{"formula": "m-HfO2", "case": "defect pair of S incorporated on the O sublattice and W incorporated on the Hf sublattice, charge -1, spin 3/2, on the O site with 3 Hf at a mean 2.08 Å, about C1 symmetry, nucleus: Hf with 6 O at 2.09 to 2.21 Å and 1 S at 2.40 Å, 4.39 Å from the atom with the most spin", "xc": "HSE06 hybrid DFT", "remark": "hardly checked against measurements for such a metal; the isotropic part lacks core polarization", "¹⁷⁷Hf A-tensor eigenvalue of smallest magnitude [MHz]": 8.00, "principal component of A(¹⁷⁷Hf) with the second-largest magnitude [MHz]": 8.44, "¹⁷⁷Hf principal hyperfine coupling constant (largest in magnitude) [MHz]": 9.84}